1. PbAs$_2$O$_6$ (P-31m, trigonal): r2SCAN+rVV10 bulk modulus 134 GPa
2. Hg$_2$W$_3$MoSe$_6$S$_2$ (P-3m1, trigonal), temperature: 600, bands: hse06, carriers: electrons, doping: 19: r2SCAN's bands fitted to HSE06's (with spin-orbit coupling) band gap of the bands used, in HSE06 with spin-orbit coupling 0.67 eV
3. Y$_3$InTe$_2$ (Immm, orthorhombic): r2SCAN+rVV10 density 6.00 g/cm³, energy above competing phases 19 meV/atom, cohesive energy 4.71 eV/atom, states at Fermi level 0.22 per eV per atom
4. RaSr$_2$PbTe$_4$ (Cmmm, orthorhombic), temperature: 600, doping: 21: r²SCAN complexity factor with 10²¹ electrons per cm³ at 600 K 2.3, ratio of the best axis's peak power factor with electrons at 600 K to the worst axis's at that doping 6.2, complexity factor with 10²¹ holes per cm³ at 600 K 2.7, ratio of the best axis's peak power factor with holes at 600 K to the worst axis's at that doping 1.2
5. Dy2Ni2Pb (P4/mbm): r²SCAN resistivity at 300 K of a square wire 8 nm wide in r2SCAN 22.1 μΩ cm
6. BaZn$_2$Ga$_2$ (I4/mmm, tetragonal): PBEsol net magnetic moment 0.00 μB/atom
7. Ca$_9$Hg$_{11}$O$_{20}$ (P-1, triclinic), gap: HSE06, wavelength: 589, thickness: 500: an independent-particle absorption spectrum (r2SCAN, shifted to HSE06's gap) calculated height of the onset of absorption above the band gap 0.74 eV, refractive index at 589 nm 1.85, birefringence at 589 nm 0.150
8. TaOBr3 (P42/mnm): HSE06+D3 (remark: relaxed again to a volume 9% smaller than its try's, with a line 94% as strong at 90 cm⁻¹) strongest Raman line above 50 cm⁻¹ in HSE06 69 cm⁻¹